Formula	Space group	Theory	Electron effective mass [m_0]
AlGa3SbP3	R3m	DFT-r2SCAN	0.18
ScGa2Al3N6	P3m1	DFT (LDA)	0.95